[DFT (r2SCAN)] spinel CuRh2S4, r2SCAN structure: average Fermi velocity = 1.87 ×10⁵ m/s
[LAK] B20 AuBe, r2SCAN structure: average Fermi velocity = 7.91 ×10⁵ m/s
[LAK] YAu (Cmcm), r2SCAN structure, axes a < c < b: average Fermi velocity = 4.61 ×10⁵ m/s
[hybrid DFT (HSE06)] A15 V3Sb, r2SCAN structure (remark: this method found a gap on its coarse mesh, which may be false): average Fermi velocity = 3.36 ×10⁵ m/s
[DFT-PBEsol] La3Ga (No. 221), r2SCAN structure (remark: the lattice has imaginary phonons at 295 K in one or more functionals): average Fermi velocity = 4.02 ×10⁵ m/s
[LAK] CrB-type VB (No. 63), r2SCAN structure, axes c < a < b: average Fermi velocity = 4.73 ×10⁵ m/s
[LAK] ordered Mg0.75Hg0.25 (No. 194), r2SCAN structure: average Fermi velocity = 9.05 ×10⁵ m/s
[LAK] Zr4CuP (No. 124), r2SCAN structure: average Fermi velocity = 3.45 ×10⁵ m/s